1. 4H-carborundum, Pd incorporated on the Si sublattice (Pd_Si), on the hexagonal site of Si, net spin 2 μB at charge 0 and 3 μB at charge -1: DD-r2SCAN (remark: such barriers missed their lab check, and real ones can be far lower) classical barrier for electron capture at charge state 0 (configuration-coordinate diagram) 1.93 eV, Marcus activation energy for electron capture by the defect in charge state 0 2.25 eV, Marcus barrier for hole capture in charge state -1 1.55 eV
2. monoclinic HfO2 (P21/c), interstitial Hf, net spin 1 μB at charge +1 and 0 μB at charge 0, in a metastable form at charge +1: HSE06 (remark: such barriers missed their lab check, and real ones can be far lower) classical barrier for electron capture at charge state +1 (configuration-coordinate diagram) 0.05 eV, Marcus activation energy for electron capture by the defect in charge state +1 0.04 eV